reaction in which H₂O₂ in water oxidizes the indium–phosphorus bond of the InP model cluster In(OH)₂(H₂O)-PH₂, 3 more waters included explicitly, 1 mol dm⁻³ etchant, oxidation proceeds stepwise by PBE0-D3(BJ)/SMD//B3LYP-D4 (remark: this method missed its lab check; includes the metal's uptake of water; the metal may hold too few waters) -> Gibbs energy of the reactant complex relative to the separated reactants (25 °C) -18.3 kJ/mol, Gibbs energy of the first transition state relative to the separated reactants (P-O forms, O-O breaks and 2 H transfers, 25 °C) 91.3 kJ/mol, Gibbs energy of the first intermediate relative to the separated reactants (with the bond whole and no new group other than water on the metal after the oxidant has split, 25 °C) -301.6 kJ/mol, Gibbs energy of the second intermediate relative to the separated reactants (with the bond whole and no new group other than water on the metal after the oxidant has split, 25 °C) -324.6 kJ/mol, Gibbs energy of the third transition state relative to the separated reactants (In-O forms, 25 °C) -309.9 kJ/mol, Gibbs energy of the third intermediate relative to the separated reactants (with the bond whole and a new group other than water on the metal after the oxidant has split, 25 °C) -325.2 kJ/mol
splitting of Si(OSiH₃)₂(CH₃)–OSiH₃ (a cluster mimicking low-k organosilica) at the Si–O bond by OH⁻ under aqueous conditions, 3 extra explicit H2O, [etchant] = 1 M, associative pathway by DLPNO-CCSD(T)/CBS//B3LYP-D4 plus ωB97M-V/SMD solvation (remark: this method missed its lab check) -> Gibbs energy of the reactant complex relative to the separated reactants (25 °C) 45.6 kJ/mol, Gibbs energy of the first transition state relative to the separated reactants (Si-O forms, 25 °C) 64.3 kJ/mol, Gibbs energy of the intermediate relative to the separated reactants (adduct, 25 °C) 28.0 kJ/mol, Gibbs energy of the second transition state relative to the separated reactants (Si-O breaks, 25 °C) 46.2 kJ/mol, Gibbs energy of the product complex relative to the separated reactants (25 °C) -1.6 kJ/mol
aqueous cleavage of the P-O bond of PO(OH)2-OSi(OH)3 (a cluster model of phosphosilicate glass) by water (helped by H3PO4), 3 extra explicit H2O, [etchant] = 1 M, associative pathway by ωB97M-V/C-PCM//B3LYP-D4 (remark: this method missed its lab check) -> Gibbs energy of the reactant complex relative to the separated reactants (25 °C) 18.4 kJ/mol, Gibbs energy of the first transition state relative to the separated reactants (P-O forms and 2 H transfers, 25 °C) 98.7 kJ/mol, Gibbs energy of the intermediate relative to the separated reactants (adduct, 25 °C) 80.9 kJ/mol, Gibbs energy of the second transition state relative to the separated reactants (P-O breaks and 2 H transfers, 25 °C) 95.3 kJ/mol, Gibbs energy of the product complex relative to the separated reactants (25 °C) -0.7 kJ/mol
the aqueous oxidation of the Si-Si bond of Si(OH)3-SiH3 (a cluster model of silicon) by HO2⁻, 6 further explicit waters, etchant at 1 mol/L, multistep oxidation by ωB97M-V/SMD//B3LYP-D4 (remark: this method missed its lab check) -> Gibbs energy of the reactant complex relative to the separated reactants (25 °C) -9.3 kJ/mol, Gibbs energy of the first transition state relative to the separated reactants (Si-O forms, 25 °C) 16.5 kJ/mol, Gibbs energy of the intermediate relative to the separated reactants (adduct, 25 °C) 0.4 kJ/mol, Gibbs energy of the second transition state relative to the separated reactants (Si-O forms, Si-Si breaks, O-O breaks and H transfer, 25 °C) 30.3 kJ/mol, Gibbs energy of the product complex relative to the separated reactants (25 °C) -560.8 kJ/mol
H₃O⁺-assisted Ge–O cleavage by aqueous HF in GeF₃-OSiH₃ (a cluster model of oxidized SiGe), explicit solvation by 3 extra waters, 1 molar etchant in preassociated form, associative channel by ωB97M-V/C-PCM//B3LYP-D4 (remark: this method missed its lab check) -> Gibbs energy of the reactant complex relative to the separated reactants (25 °C) 54.8 kJ/mol, Gibbs energy of the first intermediate relative to the separated reactants (adduct, 25 °C) 23.5 kJ/mol, Gibbs energy of the second transition state relative to the separated reactants (Ge-O forms and H transfer, 25 °C) 23.0 kJ/mol, Gibbs energy of the second intermediate relative to the separated reactants (adduct, 25 °C) 1.9 kJ/mol, Gibbs energy of the third intermediate relative to the separated reactants (adduct, 25 °C) -6.5 kJ/mol, Gibbs energy of the product complex relative to the separated reactants (25 °C) 12.8 kJ/mol
hydrolytic scission of the Si–Si bond of the silicon model cluster Si(SiH₃)₂(OH)-SiH₃ in water with F⁻ assistance, 3 more waters included explicitly, 1 mol dm⁻³ etchant, proceeds directly with no adduct by ωB97M-V/SMD//B3LYP-D4 (remark: this method missed its lab check) -> Gibbs energy of the reactant complex relative to the separated reactants (25 °C) 16.3 kJ/mol, Gibbs energy of the first transition state relative to the separated reactants (Si-O forms, Si-Si breaks and H transfer, 25 °C) 82.9 kJ/mol, Gibbs energy of the intermediate relative to the separated reactants (with the bond broken and a new group on the center, 25 °C) 67.6 kJ/mol, Gibbs energy of the second transition state relative to the separated reactants (H transfer, 25 °C) 72.2 kJ/mol, Gibbs energy of the product complex relative to the separated reactants (25 °C) -69.3 kJ/mol
aqueous cleavage of the Ga-O bond of Ga(OH)2(H2O)-OGa(OH)2(H2O) (a cluster model of Ga2O3) by oxalic acid, with 3 extra explicit water molecules and 1 M etchant, route where the new group first attaches to the metal by PBE0-D3(BJ)/SMD//B3LYP-D4 (remark: this method missed its lab check; includes the metal's uptake of water; the metal may hold too few waters; forms with a further bridge, which can be much lower, were left out) -> Gibbs energy of the reactant complex relative to the separated reactants (25 °C) -15.3 kJ/mol, Gibbs energy of the first transition state relative to the separated reactants (Ga-O forms, 25 °C) -1.9 kJ/mol, Gibbs energy of the first intermediate relative to the separated reactants (with the bond whole and a new group other than water on the metal, 25 °C) -29.0 kJ/mol, Gibbs energy of the second intermediate relative to the separated reactants (with the bond whole and a new group other than water on the metal, 25 °C) -71.7 kJ/mol, Gibbs energy of the third transition state relative to the separated reactants (Ga-O breaks and H transfer, 25 °C) -20.0 kJ/mol, Gibbs energy of the product complex relative to the separated reactants (25 °C) -54.9 kJ/mol
cleavage of the Hf–O bond by H₃PO₄ in water for the Hf(OH)₃-OHf(OH)₃ cluster model of HfO₂, with 3 extra explicit water molecules and 1 M etchant, route where the new group first attaches to the metal by LC-ωPBE-D3(BJ)/SMD//B3LYP-D4 (remark: this method missed its lab check; includes the metal's uptake of water; the metal may hold too few waters; forms with a further bridge, which can be much lower, were left out) -> Gibbs energy of the reactant complex relative to the separated reactants (25 °C) -101.1 kJ/mol, Gibbs energy of the first transition state relative to the separated reactants (Hf-O forms, 25 °C) -67.5 kJ/mol, Gibbs energy of the intermediate relative to the separated reactants (with the bond whole and a new group other than water on the metal, 25 °C) -126.6 kJ/mol, Gibbs energy of the second transition state relative to the separated reactants (Hf-O breaks, 25 °C) -80.1 kJ/mol, Gibbs energy of the product complex relative to the separated reactants (25 °C) -82.4 kJ/mol